First-principles data

formula & system & theory & remark & result \\
\hline
interstitial hydrogen near the interface between amorphous La$_2$O$_3$ and the underlying amorphous SiO$_2$ & 4.2 Å into the amorphous SiO2 from interface 1, bonded to 1 O at charge +1, bonded to 1 Si at charge -1 & HSE & one site in one model; not converged with the cell's size; its depth differs with its charge; this method missed its lab check & effective correlation energy U for defect charge q = 0 -2.40 eV \\
N vacancy close to the GaN(0001)/Al$_2$SiO$_5$ interface & 4.1 Å into the GaN from interface 1, the Ga face, (0001), of GaN against Al2SiO5, at a site bonded to 4 Ga & r²SCAN & one site in one model; the same calculation in HSE06 missed its lab check & effective correlation energy U for defect charge q = +2 0.00 eV; effective correlation energy U for defect charge q = +1 2.42 eV; effective correlation energy U for defect charge q = 0 0.19 eV \\
a Ga vacancy near the interface of Al2O3 on As-terminated In0.5Ga0.5As(001) & 5.4 Å into the In0.5Ga0.5As from interface 1, the upper As-terminated (001) face of In0.5Ga0.5As against Al2O3, at a site bonded to 4 As & HISS & one site in one model; not converged with the cell's size; the same calculation in HSE06 missed its lab check & effective correlation energy U for defect charge q = -2 0.03 eV \\
interstitial O near the interface of Al2O3 on Si(001) & 1.9 Å into the Si from interface 2, the lower (001) face of Si against Al2O3, bonded to 2 Si at charge 0, bonded to 2 Si at charge -2 & HISS & one site in one model; includes a wider rearrangement of the stack; its rebonding leaves an atom further out short of a bond; not converged with the cell's size; its depth differs with its charge; the same calculation in HSE06 missed its lab check & effective correlation energy U for defect charge q = -1 0.05 eV \\